DFT results

Calculations on a surface Co atom (bonded to 9 Co, and to 3 C of the adsorbate; 0.3 Å above the adsorbate-free surface's top heavy atom) beside intact adsorbed hexafluorobutadiene on bare Co(0001) (coverage 1.19 per nm²) with PBEsol ΔSCF on r2SCAN+rVV10 geometries (remark: its lab check passed, but had no case like this; its calibration, in a metal, may not carry over; about the mean of a spin-split line) yield a core-level Co 2p3/2 binding energy (from the Fermi level, calibrated to one measured line) of 778.47 eV.